Formula & Case & Functional & Remark & Result \\
\hline
α-quartz SiO$_{2}$ & O-site C adjacent to Si-site C (C$_\text{O}$–C$_\text{Si}$), charge -1, spin 1/2, about C1 symmetry, nucleus: O with 1 C at 1.41 Å and 1 Si at 1.62 Å, 2.45 Å from the atom with the most spin & hybrid DFT (HSE06) & this charge is never the stable one & p contribution to the site's PAW-sphere spin magnetisation 0.017 electrons \\
gas-phase reaction ScCl3(py) → ScCl3 + pyridine & py: pyridine & a collision-limit estimate on CCSD(T)//PBE0-D3(BJ) & not checked against measurements & maximum possible log10 k∞ at 200 °C, k∞ in s⁻¹ -2.4; maximum possible log10 k∞ at 300 °C, k∞ in s⁻¹ 1.1; maximum possible log10 k∞ at 400 °C, k∞ in s⁻¹ 3.5 \\
F⁻ formation from gas-phase PbOF$_{2}$⁻ by neutral loss of PbOF & - & ωB97M-V//ωB97X-D3(BJ) & not checked against measurements & 0 K dissociation energy 2.99 eV \\
a free-standing (100) film of 8 cation layers cut from tetragonal (P42/nmc) ZrO2 & indexed on a 3.6 × 3.6 × 5.2 Å cell, with 1 × (3 O replaced by 2 N) on each face per 37 Å² cell & r2SCAN+rVV10 & the same calculation in HSE06 missed its lab check; it may have no barrier to the lower form; only metastable; the k-mesh can miss a band edge & ionization energy from the bulk VBM averaged over both surfaces 6.42 eV \\
reaction TiF* + H* → Ti* + HF* on Si/Ti-terminated C54-TiSi2(131) (axes a < b < c) & - & r2SCAN+rVV10//rev-vdW-DF2 & this method puts whole depositions too far uphill & energy of reaction with all species adsorbed separately 2.07 eV \\
Zn and Ge co-doped wurtzite AlN (25% and 25% of cation sites, respectively) & relaxed lattice parameters and positions (zero stress), one Al$_{24}$Zn$_{12}$Ge$_{12}$N$_{48}$ SQS, no configurational averaging & DFT (LDA) & the same calculation in r2SCAN+rVV10 missed its lab check & thickness-extensional coupling factor squared, k_t² 3.0 % \\
MeNH2 adsorbed on bare Mo(110) & not dissociated, surface concentration 0.89E14 cm-2 & r2SCAN+rVV10 & this method missed its lab check & E$_{ad}$ (negative values indicate attraction to the surface) -1.40 eV \\
reaction of adsorbed RhH with adsorbed H to give adsorbed Rh and adsorbed H$_{2}$ on Al/Rh-terminated RhAl(110) & - & rev-vdW-DF2 & this method missed its lab check; only an estimate, as no saddle converged & reaction barrier referenced to the separately adsorbed reactants 1.35 eV \\